Calculated properties

We ran r2SCAN on Ni3Sn (P63/mmc) and found that its formation energy per atom is -0.13 eV per atom. In the lab, Ni3Sn (P63/mmc) shows a formation enthalpy of -97.3 kJ/mol (298 K).

When SnPdLi6 (Fm-3m, cubic) is calculated with r2SCAN, the atomic volume is 16.5 Å3/atom.

When Cu3LiS2 (P2_1, monoclinic) is calculated with HSE06, the calculated bandgap energy is 1.47 eV.

We ran DFT (r2SCAN) on FeMnK2F6 (Immm, orthorhombic) (start: r²SCAN) and found that its r²SCAN bandgap before the G₀W₀ correction is 1.18 eV.